{"formula": "Cu3PtPd2", "sg": "Cmmm", "xc": "r2SCAN", "average volume of palladium atoms by Bader partitioning [Å³]": 15.4, "average volume of platinum atoms by Bader partitioning [Å³]": 17.2, "average volume of copper atoms by Bader partitioning [Å³]": 10.6}
{"formula": "Al3Ga6Zn2", "sg": "R-3m", "xc": "r2SCAN", "DOS at the Fermi level [per eV per atom]": 0.32}
{"formula": "Al2MgTe2Se2", "sg": "P1", "xc": "r²SCAN+rVV10", "effective electron mass at 6° to the [1−10] direction [mₑ]": 0.37, "effective electron mass at 3° to the [110] direction [mₑ]": 0.38, "electron effective mass at 5° from c* [mₑ]": 0.78}
{"formula": "SnPd9Y2", "sg": "P4/mmm", "xc": "r2SCAN", "imaginary dielectric function ε2 (interband only) at 0.5 eV": 44, "imaginary dielectric function ε2 (interband only) at 0.75 eV": 29, "imaginary dielectric function ε2 (interband only) at 1 eV": 22, "imaginary dielectric function ε2 (interband only) at 1.25 eV": 21, "imaginary dielectric function ε2 (interband only) at 1.5 eV": 26, "imaginary dielectric function ε2 (interband only) at 2 eV": 23}
{"formula": "SnZn5Ba2", "sg": "Cmcm", "xc": "r2SCAN", "Sn 5p orbital occupancy per atom": 4.1, "tin 5p band centre (filled states only, Fermi level at zero) [eV]": -1.55}
{"formula": "BiLaSb", "sg": "Cmce", "xc": "r²SCAN+rVV10", "L* value": 71, "CIE a*": 3, "b*": -2, "C*": 3}
{"formula": "TlPuBr4", "sg": "C2/m", "xc": "r²SCAN+rVV10", "CBM effective mass [mₑ]": 7.40}
{"formula": "Sn2Ti3HfC2", "sg": "P3m1", "xc": "r2SCAN", "mean Bader effective charge QB of Hf [e]": 1.57, "mean Bader effective charge QB of Ti [e]": 1.50, "mean Bader effective charge QB of Sn [e]": -0.90, "mean Bader effective charge QB of C [e]": -2.14}
{"formula": "Mg3Rb4F10", "sg": "I4/mmm", "xc": "r2SCAN", "mean Bader effective charge QB of Rb [e]": 0.89, "mean Bader effective charge QB of Mg [e]": 1.80, "mean Bader effective charge QB of F [e]": -0.90}
{"formula": "Zr2Ir3In2", "sg": "R-3m", "xc": "r2SCAN", "wavelength of the dip in reflectivity [nm]": 440, "reflectivity at the dip [%]": 41}
{"formula": "Pd2ScSi2", "sg": "P4/nmm", "xc": "r2SCAN", "V/N [Å^3/atom]": 16}
{"formula": "PbLiF3", "sg": "R3c", "xc": "r2SCAN", "slope of Eg versus pressure [meV/GPa]": -58.2, "theoretical volumetric deformation potential of the energy gap [eV]": 2.40, "theoretical dE_g^dir/d ln V [eV]": 2.40, "K [GPa]": 41.3}